We ran rVV10 on Mo₃S₄Se₂ (Cm) and found that its bulk modulus is 46 GPa. When Ti₃CuAl₂ (P4/mmm) is calculated with optPBE-vdW, the bulk modulus is 116 GPa. When CSi₂ (I4̄m2) is calculated with r2SCAN meta-GGA, the bulk modulus is 156 GPa. We ran rVV10 on Al₂S₂Te (C2/m) and found that its bulk modulus is 29 GPa. We ran DFT (PBEsol) on NiAu₅Pd₂ (C222) and found that its bulk modulus is 187 GPa. When La₂YFeRu₂Si₆ (C2) is calculated with DFT (PBEsol), the bulk modulus is 130 GPa. When NbIrAgAl (F4̄3m) is calculated with PET-OMat-S (machine-learned potential), the bulk modulus is 181 GPa. When KLiTa₂O₆ (Fm3̄m) is calculated with optPBE-vdW, the bulk modulus is 193 GPa. We ran DFT (PBEsol) on Cu2GaBS4 (I-4) and found that its bulk modulus is 105 GPa. When In₂HgTe₂ (P2₁/m) is calculated with r2SCAN meta-GGA, the bulk modulus is 33 GPa. When AgAlO₂ (P6₃/mmc) is calculated with r2SCAN meta-GGA, the bulk modulus is 176 GPa. When MoPt₂Au (P4/mmm) is calculated with HSE06 hybrid DFT, the bulk modulus is 230 GPa. We ran PET-MAD-S 1.6 (machine-learned potential) on ScTi₄Cu (P4/mmm) (remark: doubtful: it relaxed to a cell whose proportions differ from the given one's by over 8%) and found that its bulk modulus is 89 GPa. When Rb₂PdF₂IBr (Pm) is calculated with SevenNet-0 (machine-learned potential), the bulk modulus is 12 GPa. When ScLiZnAl (F4̄3m) is calculated with PBEsol+SOC, the bulk modulus is 74 GPa. We ran PET-OMat-S (machine-learned potential) on CsLiCdTeSe (C222₁) and found that its bulk modulus is 17 GPa. When V₂Al (I4/mmm) is calculated with PET-MAD-S 1.6 (machine-learned potential), the bulk modulus is 145 GPa. When Lu₄SiGe₃S₄ (I4̄2m) is calculated with DFT (PBEsol), the bulk modulus is 94 GPa. When Ti₃HfAl₂C₂ (P3m1) is calculated with DFT (PBEsol), the bulk modulus is 143 GPa. When RuIrGe₂ (Pmc2₁) is calculated with SevenNet-l3i5 (machine-learned potential), the bulk modulus is 190 GPa. When Mg₄ZnS₂Te₃ (R3m) is calculated with PET-MAD-S 1.6 (machine-learned potential), the bulk modulus is 45 GPa. We ran PET-OMAD-S (machine-learned potential) on TiMo₃ (P4/mmm) and found that its bulk modulus is 206 GPa. We ran DFT (PBEsol) on Al₂SiS (I4̄2d) and found that its bulk modulus is 69 GPa. When Mg2HgZnSe4 (P-4m2) is calculated with PET-MAD-S 1.6 (machine-learned potential), the bulk modulus is 50 GPa.